{"formula": "Ru3UTl2O12", "sg": "P1, #1", "xc": "r²SCAN", "5f-projected electron count per U site in the occupied bands": 2.5, "occupied U 5f band center relative to the Fermi level [eV]": -2.60, "4d-projected electron count per Ru site in the occupied bands": 5.5, "occupied Ru 4d band center relative to the Fermi level [eV]": -4.50, "2p-projected electron count per O site in the occupied bands": 4.7, "occupied O 2p band center relative to the Fermi level [eV]": -3.44}
{"formula": "Pt3RhBa8", "sg": "R-3m, #166", "xc": "r2SCAN+rVV10", "5p-projected electron count per Ba site in the occupied bands": 6.0, "occupied Ba 5p band center relative to the Fermi level [eV]": -13.97, "4d-projected electron count per Rh site in the occupied bands": 9.1, "occupied Rh 4d band center relative to the Fermi level [eV]": -1.60, "5d-projected electron count per Pt site in the occupied bands": 9.5, "occupied Pt 5d band center relative to the Fermi level [eV]": -2.89}
{"formula": "PuYbO4", "sg": "R-3m, #166", "xc": "r2SCAN+U", "5f-projected electron count per Pu site in the occupied bands": 4.7, "occupied Pu 5f band center relative to the valence band maximum [eV]": -1.63, "2p-projected electron count per O site in the occupied bands": 4.7, "occupied O 2p band center relative to the valence band maximum [eV]": -2.66}
{"formula": "CsEuS2", "sg": "R-3m", "xc": "r2SCAN+rVV10", "5p-projected electron count per Cs site in the occupied bands": 5.9, "occupied Cs 5p band center relative to the Fermi level [eV]": -8.18, "5d-projected electron count per Eu site in the occupied bands": 1.8, "4f-projected electron count per Eu site in the occupied bands": 6.4, "occupied Eu 4f band center relative to the Fermi level [eV]": -0.99, "3p-projected electron count per S site in the occupied bands": 4.8}